DFT results

crystal; space group; system; functional; mean atomic volume [Å³ per atom]
Cd3Zn3S2Se4; No. 156; [1-100] axis strained uniaxially by +0.8%; Stillinger-Weber (force field); 24